Task: estimate the GGA-PBE result for tetragonal Ag₂NiSn (P4/nmm).
Answer: DOS near E_F (about ±0.2 eV) 0.458 states/eV per atom

Q: What does GGA-PBE give for RuFe2Ni (P4/mmm)?
A: The DOS near E_F (about ±0.2 eV) is 1.669 states/eV per atom, the average Fermi velocity is 1.863 10⁵ m/s, the degree of spin polarisation around E_F is -24.56 %, the G_VRH is 44.57 GPa, the aggregate Young's modulus Y (VRH) is 121.5 GPa and the elastic stiffness c11 is 202.3 GPa.

Task: estimate the GGA-PBEsol result for a (010)-oriented slab of ordered Sn₀.₅Ge₀.₂₅Si₀.₂₅ (around 8 Å in thickness, indices relative to the ordered structure's axes, outermost Ge exchanged for Pb).
Answer: DOS near E_F (about ±0.2 eV) 0.465 states/eV per atom

Q: What does GGA-PBEsol give for tetragonal ordered FeS₀.₅Se₀.₅ (P4mm)?
A: The DOS near E_F (about ±0.2 eV) is 0.637 states/eV per atom and the average Fermi velocity is 2.746 10⁵ m/s.

Q: What does r²SCAN give for a rhombohedral Cu₄Al₃(11-20) slab (R-3m) (5.4 Å thick)?
A: The DOS near E_F (about ±0.2 eV) is 0.393 states/eV per atom.

Task: estimate the RPBE result for a rhombohedral Cd₂NF(11-20) slab (R-3m) (3.5 Å thick).
Answer: DOS near E_F (about ±0.2 eV) 0.344 states/eV per atom

Q: What does r²SCAN give for tetragonal Hf₂PtCu (P4/mmm)?
A: The DOS near E_F (about ±0.2 eV) is 0.715 states/eV per atom.

Task: estimate the r²SCAN result for a L12 Pt₃Mn(111) slab (Pm-3m) (9.1 Å thick) (remark: doubtful).
Answer: DOS near E_F (about ±0.2 eV) 0.854 states/eV per atom

Q: What does GGA-PBEsol give for a rhombohedral TaNbCN(11-20) slab (R3m) (7.8 Å thick)?
A: The DOS near E_F (about ±0.2 eV) is 0.420 states/eV per atom.

Q: What does DFT-LDA give for the (010) surface of PbSi3CGe3 (Cm) (11.5 Å film)?
A: The DOS near E_F (about ±0.2 eV) is 0.300 states/eV per atom.

Q: What does GGA-PBEsol give for a cubic PtInGa(110) slab (F-43m) (4.4 Å thick)?
A: The DOS near E_F (about ±0.2 eV) is 0.583 states/eV per atom.

Q: What does GGA-PBEsol give for a tetragonal Ti₂ZrCN₂(110) slab (I4/mmm) (4.4 Å thick)?
A: The DOS near E_F (about ±0.2 eV) is 0.494 states/eV per atom.

Q: What does GGA-PBEsol give for the (10-10) surface of Mg5Ge (R32) (4.7 Å film)?
A: The DOS near E_F (about ±0.2 eV) is 0.542 states/eV per atom.

Q: What does GGA-PBE give for hexagonal InAu₂Bi (P-6m2)?
A: The DOS near E_F (about ±0.2 eV) is 0.347 states/eV per atom and the average Fermi velocity is 10.32 10⁵ m/s.

Q: What does r²SCAN give for a two-dimensional structure of orthorhombic CuTe (1 layer thick)?
A: The DOS near E_F (about ±0.2 eV) is 0.332 states/eV per atom.

Task: estimate the GGA-PBE result for a monoclinic Co₃Ni₂Si₁₀(001) slab (C2/m) (8.1 Å thick).
Answer: DOS near E_F (about ±0.2 eV) 0.555 states/eV per atom

Q: What does GGA-PBE give for an orthorhombic TiCoSi(010) slab (Pnma) (7.3 Å thick)?
A: The DOS near E_F (about ±0.2 eV) is 0.942 states/eV per atom.

Q: What does GGA-PBE give for a Heusler ScCu₂In(110) slab (4.5 Å thick)?
A: The DOS near E_F (about ±0.2 eV) is 0.667 states/eV per atom.

Task: estimate the DFT-LDA result for a tetragonal TiCu(110) slab (P4/mmm) (7.4 Å thick).
Answer: DOS near E_F (about ±0.2 eV) 1.521 states/eV per atom

Task: estimate the GGA-PBEsol result for an orthorhombic Nb₂WMo₂(010) slab (Fmm2) (9.1 Å thick).
Answer: DOS near E_F (about ±0.2 eV) 0.886 states/eV per atom

Task: estimate the GGA-PBEsol result for 211 MAX phase Zr₂CAl.
Answer: DOS near E_F (about ±0.2 eV) 0.330 states/eV per atom

Task: estimate the r²SCAN result for the (100) surface of LaFeSi (P4/nmm) (12.1 Å film) (remark: doubtful).
Answer: DOS near E_F (about ±0.2 eV) 0.972 states/eV per atom

Task: estimate the LDA+U result for a tetragonal CuO(101) slab (P4₂/mmc) (7.6 Å thick).
Answer: DOS near E_F (about ±0.2 eV) 0.628 states/eV per atom

Q: What does GGA-PBE give for an orthorhombic TiVSi₄(110) slab (F222) (6.1 Å thick)?
A: The DOS near E_F (about ±0.2 eV) is 0.886 states/eV per atom.